We ran r2SCAN on HSE06 geometries on interstitial N next to interstitial O in diamond cubic Si in Fd-3m (charge 0, spin 1/2, about Cs symmetry, nucleus: Si with 1 N at 1.75 Å and 3 Si at 2.32 to 2.42 Å, 2.72 Å from the atom with the most spin) (remark: this charge is never the stable one; the isotropic part lacks core polarization) and found that its isotropic ²⁹Si hyperfine coupling a is -34.8 MHz and its axial ²⁹Si hyperfine coupling b (A∥ = a + 2b) is -1.93 MHz.